Calculated properties

According to r²SCAN, Ti3Ni5P4 [Pm] has a mean imaginary part of the interband dielectric function from 800 to 2500 nm of 36.
According to r2SCAN+rVV10, C14H19NO4S [P21] has an E above hull of 162 meV per atom, a cohesion energy of 4.68 eV per atom and a ρ of 1.44 g/cm³.